rigid-ion Morse (force field) predicts that ordered Mg0.5Zn0.5O (space group R3m, rhombohedral) has an energy per atom referenced to the P3m1-ordered phase with 17% unlike pairs of -0.248 meV/atom.